Calculated properties

According to r2SCAN on r2SCAN+rVV10 geometries, a surface Ru atom (bonded to 9 Ru, and to W of the adsorbate; 0.2 Å above the adsorbate-free surface's top heavy atom) beside the adsorbed product of the step WF5* → WF4* + F* (earlier: WF6 dissociates at its bond to F) on adsorbate-free Ru(0001) (at a coverage of 0.99/nm²) (remark: the product may have lower forms) has a ground-state Bader charge of Ru of -0.29 e and a Q_Bader of Ru (final state, incl. core-hole charge) of -0.57 e.